| Compound | Symmetry | Theory | Remark | Mixing energy relative to MgZn₃SeTe₃ and MgHg₃SeTe₃ in the Pmm2 structure [meV atom⁻¹] |
|---|---|---|---|---|
| ordered Mg₀.₂₅Zn₀.₂₅Hg₀.₅Se₀.₂₅Te₀.₇₅ | No. 25 | HSEsol | doubtful: it includes the strain energy of another functional's geometry | 5.973 |